r2SCAN on r2SCAN+rVV10 geometries gives a surface Ru atom (bonded to 6 Al and 4 Ru, and to Si and Cl of the adsorbate; 0.2 Å above the adsorbate-free surface's top heavy atom; one of 2 alike) beside reacted SiMe2Cl2 (split into C2H6Si (on Ru) and 2 × Cl (on Al and Ru)) on bare RuAl(110) (coverage 1.00 per nm²) (remark: other products may be lower) an initial-state Bader charge of Ru (no core hole) of -1.59 e and a final-state Bader charge of Ru, including the core-hole charge of -1.46 e.
r2SCAN on r2SCAN+rVV10 geometries gives a surface Ru atom (bonded to 2 H and 9 Ru, and to O of the adsorbate; level with the adsorbate-free surface's top heavy atom) beside reacted AlMe2(OiPr) (split into C4H10AlO (on Ru) and CH4 (with H from the slab, with no bond to the surface)) on Ru(0001) with one fcc-bound H atom per top-layer Ru atom (coverage 0.99 × 10¹⁴ cm⁻²) (remark: other products may be lower) an initial-state Bader charge of Ru (no core hole) of 0.26 e and a final-state Bader charge of Ru, including the core-hole charge of -0.05 e.
r2SCAN (VASP) predicts that Ru substituting for Sc at the (111) antiphase boundary in Al3Sc (scandium trialuminide) [#221] (displacement vector 1/2[1-10]) has a Q_Bader(Ru), site nearest the fault plane of -2.8 e, a d_min(Ru–Al) at the site closest to the fault plane of 2.556 Å, an off-center displacement of Ru at the site closest to the fault plane of 0.26 Å, a net atomic charge of Ru from Bader analysis, far from the fault of -2.8 e, a minimum Ru–Al distance far from the fault plane of 2.517 Å and a distance of the Ru atom from its ideal site in the bulk-like region far from the fault of 0.48 Å.